First-principles data

Q: What does DFT-PBEsol give for the band of the O-H stretch of weakly hydrogen-bonded OH bonded to Si (the 2nd highest in wavenumber of 3 such; one mode per cell) at the reacting site after the step Hf-O-H* + ZrCl4 → Hf-O-ZrCl3* + HCl (earlier: HfCl4 binds at O-H and loses Cl as HCl, then H2O replaces the grafted group's Cl with OH, releasing HCl (three times)) on α-cristobalite SiO2(101) with a single-silanol density of 4.9 nm⁻² (cell area 1.6 nm²) (remark: not checked against measurements; the product may have lower forms; rough, from few k-points)?
A: The total in-plane IR intensity per cell (both components added) is 500 km/mol.